Simulation summary

1. adsorbed [Ru(acac)(CO)2] on the (0001) surface of ruthenium, acac: acetylacetonate: rev-vdW-DF2 (remark: this method missed its lab check) formation energy (reference phases: Ru(s), CH4(g), H2O(g), H2(g)) 6.25 eV
2. adsorbed Mo(CO)2 on Mo(111): optB88-vdW//rev-vdW-DF2 (remark: the same calculation in rev-vdW-DF2 missed its lab check) formation energy (reference phases: Mo(s), CH4(g), H2O(g), H2(g)) 1.73 eV